Calculated properties

crystal & case & theory & remark & result \\
\hline
β-Si$_3$N$_4$(0001) with mixed NH$_2$ (6.0 per nm²) and NH (6.0 per nm²) termination & reaction N-H* + NiCp2 → N-Ni(C5H5)* + CpH (first ligand exchange), 1.50 nm² cell & rev-vdW-DF2//r²SCAN+rVV10 & r2SCAN+rVV10 missed its lab check on barriers; a second program differs on some of this step's energies & activation energy from the adsorbed state 1.78 eV; apparent barrier referenced to separated reactants 1.34 eV; reverse barrier height with respect to the products in their adsorbed state 0.77 eV; energetic span δE, max(E$_j$ − E$_i$) with state j after state i, desorption included 1.78 eV \\
non-crystalline SiO$_2$ bearing 4.1 surface OH groups per nm² & reaction O-H* + SiH3(NsBu2) → O-SiH3* + HNsBu2 (first ligand exchange; NsBu2 = di-sec-butylamido), 1.45 nm² cell & r²SCAN+rVV10 & this method missed its lab check on barriers; one patch of a glass that a learned potential made & activation energy (from an intermediate) 0.11 eV; E(TS) − E(separated reactants) -1.02 eV; back-reaction barrier from the surface-bound products 0.37 eV; overall barrier height including desorption, max(E$_j$ − E$_i$) over all states i and later states j 0.68 eV \\
bare Ge(111)-(2×2) surface with adatoms & reaction SnH4(g) → SnH3* + H* (dissociative adsorption; SnH3 goes to the Ge rest atom and H to the Ge adatom) at an adatom and the nearest rest atom (bare Ge and bare Ge), 1.66 nm² cell & rev-vdW-DF2//r²SCAN+rVV10 & r2SCAN+rVV10 missed its lab check on barriers; a barrierless path may exist; a lower path may exist & activation energy from the adsorbed state 0.53 eV; apparent barrier referenced to separated reactants 0.25 eV; energy barrier of the reverse step 1.19 eV; ΔE‡_overall, largest rise from any state to a subsequent one 0.53 eV \\
hydrogen-terminated Si(111) surface with one H atom bonded to each topmost Si & reaction Si-H* + SiH(NMe2)3 → Si-SiH(NMe2)2* + HNMe2 (ligand exchange on a hydrogen-ended surface), 1.15 nm² cell & RPBE//r²SCAN+rVV10 & not checked against measurements; a higher saddle may lie on the way; the saddle covers only part of the step & activation energy from the adsorbed state 1.75 eV; E(TS) − E(separated reactants) 2.20 eV; back-reaction barrier from the surface-bound products 1.29 eV; overall barrier height including desorption, max(E$_j$ − E$_i$) over all states i and later states j 2.20 eV \\